Computed values

* orthorhombic LaTaSe4 (space group #36): r2SCAN meta-GGA density ρ 6.603 g/cm^3, mean NN distance 2.591 angstrom, cell parameter a 5.036 angstrom, length of lattice vector b 17.82 angstrom, lattice parameter c 7.128 angstrom, mean first-shell distance at the Se site 2.569 angstrom
* rhombohedral AlSc3GaN5 (space group #160): DFT (PBEsol) average electron effective mass 0.32 m0
* cubic Ag3SO4F (space group #215), -3% uniaxial deformation along [110]: SevenNet-l3i5 (machine-learned potential) (remark: without LO-TO splitting) ω_max(Γ) 963 cm⁻¹
* monoclinic Zr2BiAsSe2 (space group #8): rSCAN density of states within about 0.4 eV of the Fermi energy 0.198 states/eV per atom